Crystal & Space group & System & Theory & Remark & Result \\
\hline
La₃ZnAlS₇ & P6₃ & - & DFT (r2SCAN) & - & cell parameter a 10.28 Å; lattice parameter c 6.114 Å \\
InAl$_{3}$P$_{4}$ & Cm, #8 & (010) surface plane, 9.8 Å thick layer & mBEEF & doubtful: it includes the strain energy of another functional's geometry & surface energy γ 0.8 J m-2 \\
CuPtF$_{6}$ & R$\bar{3}$, #148 & (10$\bar{1}$0) surface plane, 7.2 Å thick layer & DFT (PBEsol) & - & density of states within about 0.2 eV of the Fermi energy 0.570 states/eV per atom; spin polarisation near the Fermi level -77.66 %; largest local magnetic moment (spin contribution) 0.825 Bohr magnetons \\
ScVAs$_{2}$O$_{8}$ & C2/m, #12 & - & hybrid DFT (HSE06) & - & magnetic moment 0.2 μ_B/atom \\
Heusler TiPd$_{2}$In & - & - & DFT (PBEsol) & - & volume 16 A^3/atom \\
NaGa$_{5}$S$_{9}$ & P1, #1 & short dopant–dopant distance & PET-MAD-S 1.6 (machine-learned potential) & - & pair association energy (negative favors association) 0.639 eV \\
Hf$_{2}$Ir$_{2}$Co$_{2}$InAl & P$\bar{4}$m2, #115 & substitutional nickel impurity at the cobalt site ($\mathrm{Ni_{Co}}$), 1 in every 8 substituted & DFT (r2SCAN) & - & cell parameter a 4.440 Å; lattice parameter c 6.322 Å; mean dopant–neighbour distance over the 14 closest atoms 2.911 Å; lattice volume change on a per-atom basis 0.176 % \\
La2CrAl3 & P63/mmc & Mn substituting for Cr, 1 in 6 & DFT (r2SCAN) & - & substitutional energy -0.4 eV \\
Sc$_{2}$Rh$_{4}$ZnSn & R$\bar{3}$m, #166 & (10$\bar{1}$0) surface plane, 3.8 Å thick layer & DFT (PBEsol) & - & surface energy γ 2.0 J m-2 \\
InAu2Sb & P4/mmm & (110) surface, 5.6 Å film & r²SCAN+SOC & - & electron work function 4.4 eV \\
Cd$_{6}$SSe$_{4}$Te & C2, #5 & (100) surface plane, 19.4 Å thick layer & hybrid DFT (HSE06) & - & electron affinity (EA) 4.3 eV \\
ZrSi2-type hafnium digermanide & - & (110) surface plane, 14.7 Å thick layer & DFT (r2SCAN) & - & electron work function 3.4 eV \\